Simulation summary

Calculations on MgIn₂ (010) [C2/m] (6.5 Å thick) with GGA-PBEsol yield a γ_surf of 0.7 J/m².
Calculations on ScAuGa (11-20) [P6₃mc] (8.9 Å thick) with PET-OMat-S (machine-learned potential) yield a γ_surf of 1.3 J/m².